Simulation summary

hexagonal Na$_6$HgSb [P$\bar{6}$m2] was studied in DFT (PBE), where its electronic density of states near the Fermi level (within about 0.4 eV) equals 0.368 states/eV per atom.

The (0001) face of rhombohedral silver (Ag) [R$\bar{3}$m] (film thickness 4.7 Å) was studied in DFT (r2SCAN), where its mean nearest-neighbour distance equals 2.884 Å, its separation of the film's two opposite outermost atomic planes equals 2.354 Å and its separation of the closest pair of atoms equals 2.884 Å.

Within DFT (PBEsol), the (10$\bar{1}$0) face of hcp ruthenium [P6$_3$/mmc] (film thickness 18.8 Å) is found to have an electronic density of states near the Fermi level (within about 0.2 eV) of 1.097 states/eV per atom.

The $\mathrm{H_{i}}^{×}$ defect in chalcopyrite magnesium silicon arsenide (32-atom cell, chemical potentials of the pure elements) was studied in optB88-vdW (remark: doubtful: it includes the strain energy of another functional's geometry), where its defect formation energy equals 1.90 eV.

Within DFT (PBEsol), orthorhombic Pd$_3$Ru [Imm2] is found to have a ΔH$_f$ of 0.17 eV per atom.

Within DFT (PBEsol), a vanadium-on-Zr substitution in rhombohedral ZrWC$_2$ [R$\bar{3}$m] (1 of 7 replaced) is found to have a ΔE$_{sub}$ of 1.79 eV.

Within DFT (PBE), an isolated sheet of ordered Mo$_{0.75}$W$_{0.25}$S$_2$ is found to have a VBM depth below vacuum of 5.91 eV.

HfTiS4 [Cmmm] was studied in rSCAN, where its computed minimum direct energy gap equals 0.179 eV.

Within DFT (PBEsol), the $\mathrm{P_{N}}$ defect (site 1 of 2) in tetragonal Hf$_4$N$_3$ [I4/mmm] (6.67% P substitution) is found to have an electronic density of states near the Fermi level (within about 0.4 eV) of 0.434 states/eV per atom.

A (100) film of Fe3C (about 8 Å thick) was studied in DFT (r2SCAN), where its total magnetic moment per atom equals 1.86 μB per atom.

The (11$\bar{2}$0) face of rhombohedral Pb$_4$SnSeTe$_4$ [R3m] (film thickness 4.6 Å) was studied in PET-OMAD-S (machine-learned potential), where its specific surface energy equals 0.24 J/m^2.

Within DFT (r2SCAN), the (110) face of chalcopyrite magnesium silicon phosphide (film thickness 12.2 Å) is found to have a specific surface energy of 0.90 J/m^2.